DFT results

At the r²SCAN level, a neutral vacancy on the Sn sublattice (next to 3 S and 3 Se) in a sheet of Sn$_{2}$PtS$_{4}$Se$_{2}$ (calculated in a cell of 27 atoms) (remark: doubtful) shows an electron affinity χ of 5.43 eV.
At the BEEF-vdW level, hexagonal Sr$_{6}$CuAg$_{5}$Zn$_{6}$ [P-62m] (remark: doubtful: it includes the strain energy of another functional's geometry) shows a ΔH$_{f}$ of -0.22 eV/atom.
According to HSEsol, Li incorporated on the Au sublattice (6-fold site) in rhombohedral YPdAu$_{4}$ [R3m] (substituted fraction x = 1/16) has an electronic density of states near the Fermi level (within about 0.4 eV) of 0.339 states/eV per atom.
At the r²SCAN level, the (110) facet of monoclinic CsAuTe$_{2}$Se [C2/c] (11.6 Å slab) shows an electron affinity χ of 3.84 eV.